Simulation summary

Co$_4$InO$_8$ (space group F$\bar{4}$3m, No. 216), (001) face, thickness t = 8.1 Å / GGA-PBEsol / near-Fermi-level density of states (DOS, window half-width ≈ 0.2 eV): 0.591 states/eV per atom / spin polarization around the Fermi energy: -71.67 % / largest on-site spin moment: 0.362 μ_B
MnFeAs (space group P$\bar{6}$2m, No. 189), (10$\bar{1}$0) face, thickness t = 16.1 Å / r2SCAN meta-GGA / near-Fermi-level density of states (DOS, window half-width ≈ 0.2 eV): 0.366 states/eV per atom / spin polarization around the Fermi energy: 30.87 % / largest on-site spin moment: 3.753 μ_B
Ti$_6$Pb$_2$O (space group P$\bar{3}$m1, No. 164), (10$\bar{1}$0) face, thickness t = 5.1 Å / DFT-LDA / near-Fermi-level density of states (DOS, window half-width ≈ 0.2 eV): 1.343 states/eV per atom
CaPdBi (space group F$\bar{4}$3m, No. 216), (110) face, thickness t = 4.7 Å / optB88-vdW / near-Fermi-level density of states (DOS, window half-width ≈ 0.2 eV): 0.920 states/eV per atom
CoNi$_5$ (space group P4/mmm, No. 123), (101) face, thickness t = 7.1 Å / GGA-PBEsol / near-Fermi-level density of states (DOS, window half-width ≈ 0.2 eV): 1.527 states/eV per atom / spin polarization around the Fermi energy: -79.66 % / largest on-site spin moment: 1.849 μ_B
Zr$_3$N (space group R$\bar{3}$c, No. 167), (11$\bar{2}$0) face, thickness t = 14.0 Å / r²SCAN+D3(BJ)-ATM / near-Fermi-level density of states (DOS, window half-width ≈ 0.2 eV): 0.766 states/eV per atom
Fe$_4$Al$_3$, (001)-oriented slab, ~10 Å slab cut parallel to {100} of the cubic parent structure, with In occupying the outermost Al sites / HISS / near-Fermi-level density of states (DOS, window half-width ≈ 0.2 eV): 0.350 states/eV per atom / spin polarization around the Fermi energy: -9.80 % / largest on-site spin moment: 3.025 μ_B
MnIr5 (space group Cmmm) / DFT-LDA / near-Fermi-level density of states (DOS, window half-width ≈ 0.2 eV): 0.873 states/eV per atom / spin polarization around the Fermi energy: 19.46 % / largest on-site spin moment: 2.047 μ_B
Au2PdSn (space group I-4m2) / r²SCAN+SOC / near-Fermi-level density of states (DOS, window half-width ≈ 0.2 eV): 0.425 states/eV per atom / avg. Fermi velocity v$_F$: 7.491 10⁵ m/s
PdNiCu$_2$ (space group R$\bar{3}$m, No. 166), (11$\bar{2}$0) face, thickness t = 7.8 Å / v2-sregTM / near-Fermi-level density of states (DOS, window half-width ≈ 0.2 eV): 0.840 states/eV per atom / spin polarization around the Fermi energy: -42.52 % / largest on-site spin moment: 0.592 μ_B
CoCu$_4$ (space group R$\bar{3}$m, No. 166), (0001) face, thickness t = 10.3 Å / GGA-PBEsol / near-Fermi-level density of states (DOS, window half-width ≈ 0.2 eV): 0.555 states/eV per atom / spin polarization around the Fermi energy: -36.16 % / largest on-site spin moment: 1.526 μ_B
Y$_5$Au$_4$Al (space group P4/mmm, No. 123), (110) face, thickness t = 5.0 Å / GGA-PBEsol (remark: doubtful) / near-Fermi-level density of states (DOS, window half-width ≈ 0.2 eV): 1.138 states/eV per atom
La$_2$NiGaSi$_2$ (space group Imm2, No. 44) / HSE06 hybrid DFT / near-Fermi-level density of states (DOS, window half-width ≈ 0.2 eV): 0.367 states/eV per atom
Zr$_5$Ru (space group C2/m, No. 12), (100) face, thickness t = 15.4 Å / r²SCAN+SOC / near-Fermi-level density of states (DOS, window half-width ≈ 0.2 eV): 1.160 states/eV per atom
AuCu$_3$In (space group Imma, No. 74), (001) face, thickness t = 12.7 Å / DFT-LDA / near-Fermi-level density of states (DOS, window half-width ≈ 0.2 eV): 0.280 states/eV per atom
Cu11Al (space group P-62m), (10-10) surface, 3.8 Å film / HSEsol / near-Fermi-level density of states (DOS, window half-width ≈ 0.2 eV): 0.259 states/eV per atom